First-principles data

PET-MAD-S 1.6 (machine-learned potential) gives Hf₂Rh₃Ti in P4/mmm, no. 123 a bulk modulus B0 of 163 GPa.
DFT (r2SCAN) predicts that Al₄AsCu₂PSe₄ in C222, no. 21 has a bulk modulus B0 of 76 GPa.
DFT (PBEsol) gives Sr3Au2Ga4 in C2/m a bulk modulus B0 of 42 GPa.
DFT (PBEsol) predicts that AgFe₂Pd₆ in C2/m, no. 12 has a bulk modulus B0 of 184 GPa.
PET-OMat-S (machine-learned potential) gives BaSe₂Te in C2/c, no. 15 a bulk modulus B0 of 18 GPa.
DFT (PBEsol) gives FeHZr in Pmma, no. 51 a bulk modulus B0 of 160 GPa.
SevenNet-0 (machine-learned potential) gives Ni₆Pt₂Zr in Immm, no. 71 a bulk modulus B0 of 190 GPa.
MACE-MPA-0 (machine-learned potential) predicts that Bi₂O₂S₃Sr₂ in C2/m, no. 12 has a bulk modulus B0 of 36 GPa.
PET-OMAD-S (machine-learned potential) gives HLi₂PSr in Cmcm, no. 63 a bulk modulus B0 of 41 GPa.
DFT (PBEsol) predicts that Ag₃CsTe₂ in C2/m, no. 12 has a bulk modulus B0 of 12 GPa.
hybrid DFT (HSE06) gives Al₃AsInP₃ in Pm, no. 6 a bulk modulus B0 of 81 GPa.
PET-OMat-S (machine-learned potential) predicts that BaSrNi2Pb6 in Amm2 has a bulk modulus B0 of 45 GPa.
PET-MAD-S 1.6 (machine-learned potential) predicts that Sr3Mg2Cd2La in I4mm has a bulk modulus B0 of 25 GPa.
DFT (PBEsol) gives RuZn₆ in Fm3̄m, no. 225 a bulk modulus B0 of 123 GPa.
DFT (PBEsol) gives In₄MgNi₂ in R3̄m, no. 166 a bulk modulus B0 of 68 GPa.
SevenNet-l3i5+D3(BJ) (machine-learned potential) gives F₆Pb₂Sr in Immm, no. 71 a bulk modulus B0 of 64 GPa.